Computed values

| crystal | system | theory | remark | result |
|---|---|---|---|---|
| Si–C bond scission in Si(CH3)(OH)2-CH3, a molecular model of low-k organosilicate glass, via acidic hydrolysis with H3O⁺ in water | 3 more waters included explicitly, 1 mol dm⁻³ etchant, proceeds dissociatively | DLPNO-CCSD(T)/CBS//B3LYP-D4 plus ωB97M-V/SMD solvation | this method missed its lab check; probably too high, as the hydronium must stay beside the bond | Gibbs free energy barrier at 25 °C (largest rise from the reactants or any preceding minimum) 171.1 kJ mol⁻¹; log10 of the pseudo-first-order Eyring rate constant per bond in s⁻¹ at 25 °C and 1 mol/L etchant -17.2 |
| Si–N bond cleavage in the silicon nitride cluster model Si(NH2)2(OH)-NH2 by two HF molecules in aqueous solution | second alternative pathway (not the lowest found), associative, +3 explicit H2O, 1 M etchant preassociated | ωB97M-V/C-PCM//B3LYP-D4 | this method missed its lab check; ωB97M-V's Si-N barriers are far below those from measured etch rates | Gibbs free energy barrier at 25 °C (largest rise from the reactants or any preceding minimum) 43.8 kJ mol⁻¹ |
| oxidation of the Ge–Si bond in SiGe (modeled as a GeH(SiH3)2-SiH3 cluster) by H2O2 together with F⁻ in aqueous solution | 3 more explicit waters, c(etchant) = 1 mol/L, etchant preassembled, oxidation in multiple steps | LC-ωPBE-D3(BJ)/SMD//B3LYP-D4 | this method missed its lab check; ωB97M-V's barriers for Ge and SiGe are far above those from measured etch rates | Gibbs free energy barrier at 25 °C (largest rise from the reactants or any preceding minimum) 133.8 kJ mol⁻¹; log₁₀(k_TST/s⁻¹) per bond (25 °C, [preassociated etchant] = 1 M) -10.6 |
| aqueous cleavage of the Ge-O bond of Ge(OH)3-OGe(OH)3 (a cluster model of GeO2) by oxalic acid | 3 extra explicit H2O, [etchant] = 1 M, associative alternative to the lowest pathway found | ωB97M-V/SMD//B3LYP-D4 | this method missed its lab check | Gibbs free energy barrier at 25 °C (largest rise from the reactants or any preceding minimum) 54.0 kJ mol⁻¹ |